Calculated properties

r²SCAN gives a regular Al-O bond near the interface of Al2O3 on Ge(001) (0.9 Å into the amorphous Al2O3 from interface 1, the upper (001) face of Ge against Al2O3, total charge 0, reaction: Al-O + HF → Al-F + H-O) (remark: one path at one site in one model; the end is hardly a minimum; not checked against measurements) an energy of the final state with respect to the neutral site plus free HF of 0.52 eV.